First-principles data

Compound & Space group & System & Method & Remark & Result \\
\hline
orthorhombic yttrium monosilicide (YSi) & Cmcm & Si_Y–V_Y defect complex & RPBE + transition-state theory with r²SCAN vibrations & the same calculation in r2SCAN missed its lab check on diffusion in compounds; a lower path may exist & log10 of the defect's own diffusion coefficient in cm²/s at 300 °C (along c) -15.5 \\
Ta adatom on Ta2Si(211) (CuAl2-type, Si-terminated) & - & bulk-terminated surface & PBEsol + transition-state theory with r²SCAN vibrations & the same calculation in r2SCAN missed its lab check on pure metals' adatoms; its lowest form is Ta on Si's site plus Si adatom; another, rearranged cut of this plane is lower; this ideal face wouldn't be stable in equilibrium & log10 of the defect's own diffusion coefficient in cm²/s at 300 °C (along [-111]) -13.6; log10 of the surface mass-transport diffusivity δD in cm³/s at 100 °C (along [-111], stoichiometric crystal) -42.8; log10 of the surface mass-transport diffusivity δD in cm³/s at 300 °C (along [-111], stoichiometric crystal) -31.5; log10 of the surface mass-transport diffusivity δD in cm³/s at 400 °C (along [-111], stoichiometric crystal) -28.4 \\
the Mo vacancy on Mo/Si-terminated A15 Mo3Si(211) & - & ideal cut, lowest-energy termination & r²SCAN + transition-state theory with r²SCAN vibrations & this method missed its lab check on pure metals' adatoms; a lower path may exist; this ideal face wouldn't be stable in equilibrium & log10 of the defect's own diffusion coefficient in cm²/s at 300 °C (along [01-1]) -26.3; log10 of the surface mass-transport diffusivity δD in cm³/s at 100 °C (along [01-1], stoichiometric crystal) -55.2; log10 of the surface mass-transport diffusivity δD in cm³/s at 300 °C (along [01-1], stoichiometric crystal) -39.1; log10 of the surface mass-transport diffusivity δD in cm³/s at 400 °C (along [01-1], stoichiometric crystal) -34.6 \\
Si adatom on Ni-terminated δ-Ni2Si(100) & - & bulk-terminated, minimum-surface-energy termination & PBEsol + transition-state theory with r²SCAN vibrations & the same calculation in r2SCAN missed its lab check on pure metals' adatoms & log10 of the defect's own diffusion coefficient in cm²/s at 300 °C (along [010]) -10.8; log10 of the surface mass-transport diffusivity δD in cm³/s at 100 °C (along [010], stoichiometric crystal) -30.4; log10 of the surface mass-transport diffusivity δD in cm³/s at 300 °C (along [010], stoichiometric crystal) -23.4; log10 of the surface mass-transport diffusivity δD in cm³/s at 400 °C (along [010], stoichiometric crystal) -21.5 \\
the Sc vacancy on Sc/Si-terminated CrB-type ScSi(001) & - & ideal cut & r²SCAN + transition-state theory with r²SCAN vibrations & this method missed its lab check on pure metals' adatoms; a lower path may exist & log10 of the defect's own diffusion coefficient in cm²/s at 300 °C (across [100]) -25.8; log10 of the surface mass-transport diffusivity δD in cm³/s at 100 °C (across [100], stoichiometric crystal) -62.2; log10 of the surface mass-transport diffusivity δD in cm³/s at 300 °C (across [100], stoichiometric crystal) -43.5; log10 of the surface mass-transport diffusivity δD in cm³/s at 400 °C (across [100], stoichiometric crystal) -38.3 \\
the Si adatom on Si-terminated MnP-type RhSi(001) & - & ideal cut, lowest-energy termination & PBEsol + transition-state theory with r²SCAN vibrations & the same calculation in r2SCAN missed its lab check on pure metals' adatoms; its lowest form is Si vacancy plus 2 × Si adatom; a lower path may exist; a lower form of the defect may exist; this ideal face wouldn't be stable in equilibrium & log10 of the defect's own diffusion coefficient in cm²/s at 300 °C (across [010]) -12.2 \\
Al adatom on Al3Sc(111) (L12 structure, Al/Sc-terminated) & - & bulk-terminated surface & r²SCAN + transition-state theory with r²SCAN vibrations & this method missed its lab check on pure metals' adatoms & log10 of the defect's own diffusion coefficient in cm²/s at 300 °C -9.1; log10 of the surface mass-transport diffusivity δD in cm³/s at 100 °C (stoichiometric crystal) -25.6; log10 of the surface mass-transport diffusivity δD in cm³/s at 300 °C (stoichiometric crystal) -20.4; log10 of the surface mass-transport diffusivity δD in cm³/s at 400 °C (stoichiometric crystal) -18.9 \\
orthorhombic nickel monosilicide (NiSi) & Pnma & Si_Ni–V_Ni defect complex & RPBE + transition-state theory with r²SCAN vibrations & the same calculation in r2SCAN missed its lab check on diffusion in compounds; a lower path may exist & log10 of the defect's own diffusion coefficient in cm²/s at 300 °C (along c) -19.0 \\
tetragonal Ru2Al3 & I4/mmm & vacant ruthenium site & PBEsol + transition-state theory with r²SCAN vibrations & the same calculation in r2SCAN missed its lab check on diffusion in compounds; uses lower magnetic states in which it wasn't relaxed & log10 of the defect's own diffusion coefficient in cm²/s at 300 °C (in the basal plane) -24.1 \\
surface Pt vacancy on Pt-terminated Pt2Si(101) (I4/mmm phase) & - & bulk-terminated, minimum-surface-energy termination & RPBE + transition-state theory with r²SCAN vibrations & the same calculation in r2SCAN missed its lab check on pure metals' adatoms; this ideal face wouldn't be stable in equilibrium & log10 of the defect's own diffusion coefficient in cm²/s at 300 °C (along [010]) -9.1 \\
cubic rhodium aluminide (RhAl) & Pm-3m & Rh_Al–V_Al defect complex & r²SCAN + transition-state theory with r²SCAN vibrations & this method missed its lab check on diffusion in compounds & log10 of the defect's own diffusion coefficient in cm²/s at 300 °C -20.6 \\
aluminum vacancy at the aluminum/zirconium-terminated (100) face of Zr3Al in the L12 structure & - & lowest-energy surface reconstruction found within the (1×1) cell & PBEsol + transition-state theory with r²SCAN vibrations & the same calculation in r2SCAN missed its lab check on pure metals' adatoms & log10 of the defect's own diffusion coefficient in cm²/s at 300 °C -14.5; log10 of the surface mass-transport diffusivity δD in cm³/s at 100 °C (stoichiometric crystal) -44.6; log10 of the surface mass-transport diffusivity δD in cm³/s at 300 °C (stoichiometric crystal) -32.1; log10 of the surface mass-transport diffusivity δD in cm³/s at 400 °C (stoichiometric crystal) -28.6 \\